Simulation summary

Crystal  Case  Theory  Remark  on-site force constant of Mg along the softest direction [eV/Å²]  Middle eigenvalue of the on-site force-constant matrix of Mg [eV/Å²]  on-site force constant of Mg along the stiffest direction [eV/Å²]
β-Si₃N₄  magnesium at an interstitial site, in the q = +2 charge state  HSE  rough, as an atom is too loosely held to be harmonic  1.9  6.9  6.9
zinc-blende SiC  magnesium replacing carbon, charge state +4, Mg relaxed off-center, resembling an interstitial–vacancy pair  HSE  from a small supercell, whose images affect the defect strongly  8.5  17.4  17.4